Al<sub>2</sub>Sc<sub>3</sub>Y<sub>3</sub>N<sub>8</sub> (R3m, No. 160) by HSE06 hybrid DFT -> formation energy -1.6 eV atom⁻¹
MnCsBr<sub>3</sub> (Pm-3m, No. 221), on the lattice of CsMnCl3 by HSE06 hybrid DFT -> ⟨d<sub>NN</sub>⟩ 2.779 Å, ⟨d<sub>NN</sub>⟩ (Br site, 2-fold coordination) 2.567 Å
tetragonal MnFeZrGe2 (I-4m2), under biaxial strain of +3% in the (110) plane, other dimensions fixed by r2SCAN meta-GGA -> net spin moment 1.1 Bohr magnetons per atom
NaCuMnSe2 (Cm) by DFT (PBEsol) -> volume 20 Å^3/atom
TaZrSc<sub>2</sub>N<sub>4</sub> (P2/m, No. 10), +2.25% uniaxial strain along [001] by DFT-LDA -> density of states N(E) averaged over approximately E<sub>F</sub> ± 0.2 eV 0.276 states/eV per atom
CoCu<sub>2</sub>Ba<sub>2</sub>O<sub>2</sub>Se<sub>2</sub> (I4/mmm, No. 139) by r2SCAN meta-GGA -> density of states N(E) averaged over approximately E<sub>F</sub> ± 0.2 eV 0.264 states/eV per atom, spin polarization around the Fermi energy -67.65 %, highest spin moment of any atom 2.469 μ_B
Ni<sub>2</sub>PdPtFe<sub>6</sub> (P4mm, No. 99), -4.5% biaxial strain in the (001) plane, other dimensions held by HISS -> net spin moment 2.0 Bohr magnetons per atom
AgAlS2 (P3m1), +1.5% shear strain between [1-100] and [0001] by TASK (remark: doubtful) -> hole effective mass m<sub>h</sub>* harmonically averaged over directions 0.760 m_e
CrW<sub>3</sub>B<sub>4</sub> (Imm2, No. 44), +1.5% uniaxial strain along [100], other dimensions held by r2SCAN meta-GGA -> ⟨d<sub>NN</sub>⟩ 2.078 Å, shortest bond length from W to its first coordination sphere 2.296 Å, distance from W to its farthest first-shell neighbor 2.522 Å
RhLiS<sub>2</sub> (R-3m, No. 166) by DFT (PBEsol) -> formation energy -0.8 eV atom⁻¹
Cs<sub>2</sub>I<sub>3</sub>BrF<sub>2</sub> (I4mm, No. 107) by HISS -> theoretical band gap E<sub>g</sub> 3.1 eV
AlSc<sub>2</sub>YN<sub>4</sub> (Cm, No. 8) by PET-OMat-S (machine-learned potential) (remark: without LO-TO splitting) -> highest optical phonon frequency at Γ 630 1/cm
TaPd2Al (P63/mmc) by PET-OMAD-S (machine-learned potential) -> elastic tensor component C<sub>44</sub> 62.43 GPa, VRH Poisson's ratio 0.325, longitudinal sound speed in the polycrystalline material 5.085 km/s, isotropic aggregate V<sub>S</sub> 2.588 km/s, Debye temperature from elastic constants 344.4 K
Ti2Co3Cu2 (R3m) by DFT (PBEsol) -> formation energy 0.1 eV atom⁻¹
Mo3MnSe8 (R-3m), on the lattice of Cr3MnSe8 by rev-vdW-DF2 -> net spin moment 0.2 Bohr magnetons per atom
YbCoIn2 (Cmcm) by MACE-MPA-0 (machine-learned potential) -> lowest optical phonon frequency at Γ (imaginary shown as negative) 62.22 1/cm